Sr₃Tc₂O₇ (strontium technetium oxide) [I4/mmm] / r2SCAN linear response, Monte Carlo / Néel point calculated by the linear-response method: 632 K
BaFeON [P3₁] / r2SCAN linear response, Monte Carlo / Néel point calculated by the linear-response method: 1194 K